Calculated properties

At the rev-vdW-DF2 level, Cl4K2NRe in No. 99 shows a formation enthalpy of -1.30 eV atom⁻¹.
According to DFT-PBEsol, BaGe2Ir2 in No. 139 has a formation enthalpy of -0.62 eV atom⁻¹.